When ScRu2 (Fd-3m) is calculated with r2SCAN, the volume is 16 Å^3/atom.

When Hf3InB5 (P-6m2) is calculated with PBEsol, the rigidity modulus is 101 GPa and the modulus of elasticity in tension is 258 GPa.

When Pb2O3 (R-3) is calculated with r2SCAN, the net magnetic moment μ is 0.0 μ_B/atom.

When the P_S defect in Ag2CdSiS4 (I-42m) is calculated with the study of a defect (r2SCAN, against HSE06's band edges), the defect formation enthalpy at mid-gap EF under the growth conditions most favourable to the defect is 1.24 eV.